CoFe<sub>2</sub>Pt (Cmmm) was studied in TPSS (remark: doubtful: it includes the strain energy of another functional's geometry), where its formation energy from the elements equals -0.04 eV/atom.
ordered InP<sub>0.6</sub>As<sub>0.4</sub> (R3m) was studied in PET-OMAD-S (machine-learned potential), where its formation energy from the elements equals -0.20 eV/atom.
Within DFT (r2SCAN), Ru<sub>3</sub>Si<sub>2</sub>Y (P6/mmm) (remark: doubtful: it includes the strain energy of another functional's geometry) is found to have a formation energy from the elements of -0.69 eV/atom.
CsCoSi3O8 (C2) was studied in PBE+U, where its formation energy from the elements equals -2.77 eV/atom.
Within DFT (PBE), S<sub>2</sub>TeTi<sub>2</sub> (I4<sub>1</sub>md) is found to have a formation energy from the elements of -0.91 eV/atom.
CdSnO3 (R32) was studied in vdW-DF-cx (remark: doubtful: it includes the strain energy of another functional's geometry), where its formation energy from the elements equals -1.50 eV/atom.
Within MACE-MPA-0 (machine-learned potential), LaMgSi (I4<sub>1</sub>md) is found to have a formation energy from the elements of -0.45 eV/atom.
Within PET-OMat-S (machine-learned potential), CsRbPb2Cl6 (P4/mmm) is found to have a formation energy from the elements of -1.67 eV/atom.